DFT results

C28H22N2O18Sm2 (P-1), self-trapped electron; r²SCAN+rVV10 (remark: the carrier may be free); trapping energy 0.46 eV; Ec − Et 1.08 eV; lattice deformation energy 0.62 eV